monoclinic HfO<sub>2</sub> (P2<sub>1</sub>/c, monoclinic), Al<sub>Hf</sub>–Ta<sub>Hf</sub> complex, charge -1, spin 1/2, about C1 symmetry, nucleus: Hf with 7 O at 2.03 to 2.25 Å, 3.38 Å from the atom with the most spin; r2SCAN on HSE06 geometries; net spin on the atom (in its Voronoi cell): 0.007 electrons
4H-SiC (P63mc), interstitial Au, 4H polytype, charge +2, spin 1/2, about Cs symmetry, nucleus: Si with 4 C at 1.83 to 1.90 Å, 1.83 Å from the atom with the most spin; r2SCAN on HSE06 geometries; net spin on the atom (in its Voronoi cell): 0.009 electrons